{"formula": "c-diindium trioxide", "case": "nitrogen–titanium complex (N_O–Ti_In), charge 0, C1 symmetry, local vibrational mode: the 2nd highest of 3, mostly of atoms other than the defect's N, in a phonon gap", "xc": "DFT-r2SCAN", "remark": "its lab check passed, but had no case like this; the structure may be metastable in r2SCAN", "wave number within the harmonic approximation [1/cm]": 277, "harmonic vibrational frequency with the defect's ¹⁴N replaced by ¹⁵N [1/cm]": 277, "harmonic frequency with ⁴⁶Ti substituted for ⁴⁸Ti on one Ti atom 1.85 Å from the defect's N [1/cm]": 278}
{"formula": "zinc-blende indium monophosphide", "case": "interstitial oxygen (O_i), charge 0, C1 but nearly Cs symmetry, further mode above the host's phonon bands: the only one calculated, largest on a P with 4 In as neighbours", "xc": "DFT-r2SCAN", "remark": "the defect has a further local mode, which wasn't calculated", "wave number within the harmonic approximation [1/cm]": 351}
{"formula": "hydroxylated m-HfO2(001) with 7.6 bridging OH/nm²", "case": "band of the O-H stretch of weakly hydrogen-bonded OH bonded to two Hf (one mode per cell) at the reacting site before the step O-H* + O-HfCl3* → (O)2HfCl2* + HCl (earlier: HfCl4 binds at O-H and loses Cl as HCl; one surface proton had also moved), lateral cell size 1.1 nm²", "xc": "r2SCAN+rVV10", "remark": "such values missed their lab check in r2SCAN+rVV10", "wave number (harmonic) [1/cm]": 3731, "harmonic wavenumber with deuterium substituted for hydrogen [1/cm]": 2716}
{"formula": "bare silicon (001) surface with a 2×1 reconstruction", "case": "band of the wag of SiH2 bonded to Cl and Ge (one mode per cell) at the reacting site after the step SiH3Cl(g) → SiH2Cl* + H* (at the two atoms of one dimer (bare Si and bare Ge)), lateral cell size 2.4 nm²", "xc": "r2SCAN+rVV10", "remark": "the product may have lower forms", "wave number (harmonic) [1/cm]": 784, "harmonic wavenumber with deuterium substituted for hydrogen [1/cm]": 586}
{"formula": "α-cristobalite SiO2(101) with a single-silanol density of 4.9 nm⁻²", "case": "band of the Si-O stretch of OH bonded to Si (mixed with the bend of OH bonded to Si; motion of the slab's own bonds; the lower in wavenumber of 2 such; one mode per cell) at the reacting site after the step O-HfCl3* + H2O2 → O-HfCl2(OOH)* + HCl (earlier: HfCl4 binds at O-H and loses Cl as HCl), lateral cell size 1.6 nm²", "xc": "DFT-PBEsol", "remark": "such values missed their lab check in r2SCAN+rVV10; the product may have lower forms", "wave number (harmonic) [1/cm]": 904}
{"formula": "(0001)-oriented α-Al2O3 with a hydroxylated surface (15.3 bridging OH sites/nm²)", "case": "band of the C-O stretch of CO bonded to Ru (the lower in wavenumber of 2 such; one mode per cell) at the reacting site after the step Ru(chd)(CO)3 → Ru(chd)(CO)2* + CO (chd = 1,3-cyclohexadiene), lateral cell size 1.4 nm²", "xc": "DFT-PBEsol", "remark": "such values missed their lab check in r2SCAN+rVV10; the product may have lower forms", "wave number (harmonic) [1/cm]": 1935}
{"formula": "InGaZnO4 (amorphous, surface OH: 6.9 nm⁻²)", "case": "band of the Ga-O stretch of OH bonded to Ga (one mode per cell) at the reacting site before the step O-H* + SiH3(NiPr2) → O-SiH3* + HNiPr2, lateral cell size 1.2 nm²", "xc": "r2SCAN+rVV10", "remark": "such values missed their lab check in r2SCAN+rVV10; one small patch, and a learned potential made the glass", "wave number (harmonic) [1/cm]": 683, "harmonic wavenumber with deuterium substituted for hydrogen [1/cm]": 668}
{"formula": "ZrSiO4", "sg": "I41/amd", "case": "vacancy of O next to interstitial H, charge -2, C1 symmetry, local vibrational mode: the only one, mainly a stretch of Zr-H", "xc": "PBEsol at r2SCAN's lattice", "ω_harm (96-site cell, 1 k-point) [1/cm]": 1601}
{"formula": "HfZrO4", "sg": "Pc", "case": "Al on Hf's site next to C on O's site, polar orthorhombic phase, Hf and Zr in alternate (001) planes, charge +3, at a 3-fold site of O, C1 symmetry, local vibrational mode: the highest of 3", "xc": "DFT-r2SCAN", "remark": "its lab check passed, but had no case like this", "wave number within the harmonic approximation [1/cm]": 1376, "harmonic wavenumber ν̃ with the defect's carbon-12 atom replaced by carbon-13 [1/cm]": 1344, "harmonic LVM frequency with one ¹⁶O located 1.29 Å from the defect C replaced by ¹⁸O [1/cm]": 1355}
{"formula": "clean Ru(0001) surface", "case": "gain peak (mostly the symmetric N-H stretch of NH2 bonded to two Ru) in the infrared difference spectrum (after less before, reacting groups only, field normal to the surface, 20 cm-1 line width) of the step N2H4 → NH2* + NH2* (N2H4 dissociates at its N-N bond), lateral cell size 1.0 nm²", "xc": "r2SCAN+rVV10", "remark": "such values missed their lab check in r2SCAN+rVV10; the product may have lower forms", "wave number (harmonic) [1/cm]": 3405}
{"formula": "Ge(100)-(2×1) with 0.5 ML SH and 0.5 ML H (one of each on every dimer, SH all on one side of the row)", "case": "band of the bend of GeH bonded to three Ge (2 modes per cell) at the reacting site after the step S-H* + MoO2Cl2 → S-MoO2Cl* + HCl, lateral cell size 1.3 nm²", "xc": "r2SCAN+rVV10", "remark": "the product may have lower forms", "intensity-weighted mean harmonic frequency [1/cm]": 561, "harmonic wavenumber with deuterium substituted for hydrogen [1/cm]": 401}
{"formula": "amorphous Si3N4 surface terminated with 4.3 NH2 and 4.3 NH groups per nm²", "case": "loss peak (mostly the antisymmetric N-H stretch of weakly hydrogen-bonded NH2 bonded to Si) in the infrared difference spectrum (after less before, reacting groups only, field normal to the surface, 20 cm-1 line width) of the step N-H* + SiMe3(NMe2) → N-SiMe3* + HNMe2, lateral cell size 1.2 nm²", "xc": "r2SCAN+rVV10", "remark": "such values missed their lab check in r2SCAN+rVV10; one small patch, and a learned potential made the glass; the product may have lower forms", "wave number (harmonic) [1/cm]": 3517}